Simulation summary

C on Si's site with added H near the interface of SiO2 on Si0.75Ge0.25(001) strained to Si, distance from interface 1 into the Si0.75Ge0.25: 3.5 Å; DFT (r2SCAN) (remark: one site in one model; not checked against measurements); binding energy of H referenced to interstitial H (8.3 Å into Si0.75Ge0.25), Fermi energy at the VBM of Si0.75Ge0.25, positive = bound 1.14 eV; binding energy (positive if bound) relative to interstitial H 8.3 Å into the Si0.75Ge0.25, Fermi level at mid-gap of Si0.75Ge0.25 1.35 eV; binding energy (bound if positive) versus interstitial H at a depth of 8.3 Å in Si0.75Ge0.25, Fermi energy at the CBM of Si0.75Ge0.25 1.26 eV